Calculated properties

LAK with a full core hole on r²SCAN geometries run on a-InGaZnO4 model prepared by cooling at 270 K/ps, O atom (neighbours Zn at 1.98 Å (which has 6 O), Zn at 2.00 Å (4 O), In at 2.17 Å (5 O), In at 2.18 Å (6 O)), quenched, defect-free, sample ID 7, 1 eV broadening applied, energy calibrant: measured ZnO peak (remark: not checked against measurements; a learned potential made the glass) finished: oxygen K-edge photoabsorption cross section at peak 1 of 2 = 1.10 Mb, cross section at the 2nd of 2 maxima in the O K-edge NEXAFS = 0.37 Mb
LAK with a full core hole on r²SCAN geometries run on amorphous In-Ga-Zn oxide (In:Ga:Zn = 2:1:3), O atom (neighbours Ga at 1.88 Å (which has 5 O), Zn at 2.02 Å (5 O), In at 2.21 Å (6 O), In at 2.38 Å (4 O); 3.44 Å from the defect) at an O vacancy (charge 0; the missing O was bonded to 1 In, 1 Ga and 2 Zn; nearest metals Zn at 1.7 Å, In at 1.7 Å, Ga at 2.0 Å, Zn at 2.4 Å and Zn at 3.5 Å), 1 eV broadening, energy scale calibrated to ZnO's measured peak (remark: not checked against measurements; a learned potential made the glass; it may ionize in a larger cell; includes a lasting rearrangement of the glass) finished: oxygen K-edge photoabsorption cross section at peak 1 of 3 = 1.14 Mb, cross section at the 2nd of 3 maxima in the O K-edge NEXAFS = 0.92 Mb, absolute height of the 3rd of 3 oxygen K-edge absorption peaks = 0.37 Mb
r²SCAN with a full core hole run on amorphous gallium zinc oxide with an atomic Ga:Zn ratio of 5:1, mean spectrum of 8 random O atoms, quenched, defect-free, sample ID 1, 1 eV broadening applied, energy calibrant: measured ZnO peak (remark: not checked against measurements; a learned potential made the glass) finished: cross-section at the top of the only O K-edge NEXAFS peak = 1.18 Mb
r²SCAN with half a core hole run on amorphous indium zinc oxide with an atomic In:Zn ratio of 1:3, O atom (neighbours Zn at 1.91 Å (which has 3 O), Zn at 1.98 Å (4 O), Zn at 2.10 Å (4 O), In at 2.36 Å (5 O); 2.61 Å from the defect) at an O vacancy (charge 0; the missing O was bonded to 2 In and 2 Zn; nearest metals Zn at 1.8 Å, In at 2.2 Å, In at 2.2 Å, Zn at 2.4 Å and Zn at 3.1 Å), 1 eV broadening applied, energy calibrant: measured ZnO peak (remark: not checked against measurements; a learned potential made the glass; it may ionize in a larger cell) finished: oxygen K-edge photoabsorption cross section at peak 1 of 2 = 1.08 Mb, cross section at the 2nd of 2 maxima in the O K-edge NEXAFS = 0.63 Mb
LAK with a full core hole on r²SCAN geometries run on amorphous indium zinc oxide with an atomic In:Zn ratio of 5:1, O atom (neighbours In at 2.04 Å (which has 5 O), In at 2.07 Å (6 O), In at 2.11 Å (5 O)), defect-free quenched model 5 in its rearranged, lower-energy state, convolved with a 1 eV broadening function, energy axis calibrated on the observed ZnO peak (remark: not checked against measurements; a learned potential made the glass) finished: oxygen K-edge photoabsorption cross section at peak 1 of 4 = 0.80 Mb, cross section at the 2nd of 4 maxima in the O K-edge NEXAFS = 0.58 Mb, absolute height of the 3rd of 4 oxygen K-edge absorption peaks = 0.58 Mb, oxygen K-edge X-ray absorption cross section at peak 4 of 4 = 0.54 Mb
r²SCAN with half a core hole run on amorphous gallium zinc oxide with an atomic Ga:Zn ratio of 1:2, O atom (neighbours Ga at 1.83 Å (which has 4 O), Ga at 1.89 Å (4 O), Zn at 1.93 Å (4 O)), quenched, defect-free, sample ID 3, 1 eV broadening applied, energy calibrant: measured ZnO peak (remark: not checked against measurements; a learned potential made the glass) finished: oxygen K-edge photoabsorption cross section at peak 1 of 4 = 0.80 Mb, cross section at the 2nd of 4 maxima in the O K-edge NEXAFS = 1.23 Mb, absolute height of the 3rd of 4 oxygen K-edge absorption peaks = 0.52 Mb, oxygen K-edge X-ray absorption cross section at peak 4 of 4 = 0.50 Mb
LAK with a full core hole on r²SCAN geometries run on In-Ga-Zn oxide (amorphous, 1:3:6 metal atomic ratio), O atom (neighbours Ga at 1.80 Å (which has 4 O), Zn at 1.91 Å (4 O), Zn at 1.92 Å (4 O)), quenched, defect-free, sample ID 6, 1 eV broadening applied, energy calibrant: measured ZnO peak (remark: not checked against measurements; a learned potential made the glass) finished: oxygen K-edge photoabsorption cross section at peak 1 of 4 = 1.11 Mb, cross section at the 2nd of 4 maxima in the O K-edge NEXAFS = 0.95 Mb, absolute height of the 3rd of 4 oxygen K-edge absorption peaks = 0.54 Mb, oxygen K-edge X-ray absorption cross section at peak 4 of 4 = 0.52 Mb
r²SCAN with a full core hole run on amorphous Ga-Zn oxide (Ga:Zn = 1:5), O atom (neighbours Ga at 1.85 Å (which has 4 O), Zn at 1.88 Å (4 O), Zn at 1.91 Å (4 O)), defect-free, quenched sample 2, 1 eV broadening, energy scale calibrated to ZnO's measured peak (remark: not checked against measurements; a learned potential made the glass) finished: oxygen K-edge photoabsorption cross section at peak 1 of 2 = 0.95 Mb, cross section at the 2nd of 2 maxima in the O K-edge NEXAFS = 0.44 Mb